Simulation summary

Formula, Space group, Method, Remark, Result
RbBaP, Pbcn, r2SCAN+rVV10, -, heat of formation -0.88 eV per atom
O1-cobalt(IV) oxide, No. 164, r2SCAN+U+rVV10, the magnetic order is undecided, net magnetization 0.00 Bohr magnetons per atom